{"formula": "splitting of Zn(OH)(H2O)2-OGa(OH)2(H2O) at the Zn-O linkage by aqueous H3PO4 etchant (cluster model for IGZO, ITO and other In, Ga, Zn or Sn oxides)", "case": "3 added explicit waters, c(etchant) = 1 mol/L, via initial addition of the new group to the metal", "xc": "ωB97M-V/SMD//B3LYP-D4", "remark": "this method missed its lab check; includes the metal's uptake of water; the metal may hold too few waters; forms with a further bridge, which can be much lower, were left out", "electronic energy of the first transition state relative to the separated reactants (Zn-O forms) [kJ/mol]": -133.6, "electronic energy of the product complex relative to the separated reactants [kJ/mol]": -139.9}
{"formula": "Ta-N cleavage by aqueous HF2⁻ etchant on surface-oxidized Ta nitride (surface cluster model TaO(OH)2-NHTaO(OH)2)", "case": "3 added explicit waters, c(etchant) = 1 mol/L, via initial addition of the new group to the metal", "xc": "ωB97M-V/SMD//B3LYP-D4", "remark": "this method missed its lab check; includes the metal's uptake of water; the metal may hold too few waters; forms with a further bridge, which can be much lower, were left out", "electronic energy of the first transition state relative to the separated reactants (Ta-F forms) [kJ/mol]": -177.1, "electronic energy of the first intermediate relative to the separated reactants (with the bond whole and a new group other than water on the metal) [kJ/mol]": -249.6, "electronic energy of the second transition state relative to the separated reactants (Ta-F forms and H transfer) [kJ/mol]": -204.1, "electronic energy of the second intermediate relative to the separated reactants (with the bond whole and a new group other than water on the metal) [kJ/mol]": -277.6, "electronic energy of the third transition state relative to the separated reactants (Ta-N breaks) [kJ/mol]": -227.2}
{"formula": "the aqueous cleavage of the Ge-Ge bond of GeH-Ge at a corner of a ten-atom cage cut from germanium and capped with H, as on a (111) face (a cluster model of germanium) by HF2⁻", "case": "3 further explicit waters, etchant at 1 mol/L, direct path with no adduct", "xc": "ωB97M-V/SMD//B3LYP-D4", "remark": "this method missed its lab check; no saddle was found, so a constrained structure stands in for it", "electronic energy of the first transition state relative to the separated reactants (Ge-F forms, Ge-Ge breaks and 2 H transfers) [kJ/mol]": 96.6}
{"formula": "aqueous oxidation of the Si-Si bond of SiH-Si under the dimer of a nine-atom cage cut from Si(100) and capped with H (a cluster model of silicon) by peracetic acid", "case": "3 more waters included explicitly, 1 mol dm⁻³ etchant, oxidation proceeds stepwise", "xc": "ωB97M-V/SMD//B3LYP-D4", "remark": "this method missed its lab check; no saddle was found, so a constrained structure stands in for it", "electronic energy of the first transition state relative to the separated reactants (Si-O forms) [kJ/mol]": 31.5}
{"formula": "F⁻ attack on a GeH2(SiH3)-SiH3 cluster representing SiGe with Ge–Si bond rupture in aqueous medium", "case": "6 additional explicit water molecules, 1 M etchant, direct pathway without adduct formation", "xc": "ωB97M-V/SMD//B3LYP-D4", "remark": "this method missed its lab check; no saddle was found, so a constrained structure stands in for it", "electronic energy of the first transition state relative to the separated reactants (Ge-F forms and Ge-Si breaks) [kJ/mol]": 116.4, "electronic energy of the second transition state relative to the separated reactants (Ge-O forms) [kJ/mol]": 120.1}
{"formula": "aqueous reaction SiF3-N(SiH3)2 + F⁻ (Si–N cleavage, SiN_x cluster model)", "case": "plus 6 explicit H2O, etchant conc. 1 M, proceeding associatively", "xc": "ωB97M-V/SMD//B3LYP-D4", "remark": "this method missed its lab check; no saddle was found, so a constrained structure stands in for it", "electronic energy of the first transition state relative to the separated reactants (Si-F forms) [kJ/mol]": -29.6}